{"formula": "Co3Pd", "sg": "C2/m, monoclinic", "case": "on the lattice of Co3Cu", "xc": "DFT (PBE)", "magnetization M [μB per atom]": 1.35}
{"formula": "perovskite RbMnF3", "sg": "Pm-3m", "case": "-3% biaxial strain in the (001) plane", "xc": "BLYP+U", "magnetization M [μB per atom]": 0.00}
{"formula": "vanadium disulfide", "case": "2D form, -0.75% uniaxial strain along a shortest lattice vector", "xc": "DFT-LDA", "magnetization M [μB per atom]": 0.00}
{"formula": "Ba3CoIrO6", "sg": "C2/c, monoclinic", "xc": "r2SCAN meta-GGA", "magnetization M [μB per atom]": 0.36}
{"formula": "AgCrZrS4", "sg": "P2/m, monoclinic", "xc": "r2SCAN meta-GGA", "magnetization M [μB per atom]": 0.43}
{"formula": "RuCoAgAl", "sg": "F-43m", "xc": "DFT (PBE)", "magnetization M [μB per atom]": 0.48}
{"formula": "La2FeAlO6", "sg": "P4/mmm", "xc": "DFT (PBEsol)", "magnetization M [μB per atom]": 0.23}
{"formula": "cupric fluoride", "sg": "Pbca, orthorhombic", "xc": "rVV10", "magnetization M [μB per atom]": 0.00}